{"compound": "bare buckled-dimer Si(100)-p(2×2) surface", "system": "band of the antisymmetric C-H stretch of CH3 bonded to Si (6 modes per cell) at the reacting site after the step SiMe3(NMe2) → SiMe3* + NMe2*, lateral cell size 1.2 nm²", "method": "rev-vdW-DF2", "remark": "not checked against measurements; the product may have lower forms", "IR intensity per cell with the field normal to the surface [km/mol]": 12}
{"compound": "a-SiO2 (4.1 OH/nm²)", "system": "band of the Hf-Cl stretch of Cl bonded to Hf (one mode per cell) at the reacting site before the step O-H* + (O)2HfCl2* → (O)3HfCl* + HCl (earlier: HfCl4 binds at O-H and loses Cl as HCl, then the grafted group loses Cl as HCl to another O-H), lateral cell size 1.5 nm²", "method": "rev-vdW-DF2", "remark": "not checked against measurements; one small patch, and a learned potential made the glass; less sure, as it couples to atoms that were held", "IR intensity per cell with the field normal to the surface [km/mol]": 44}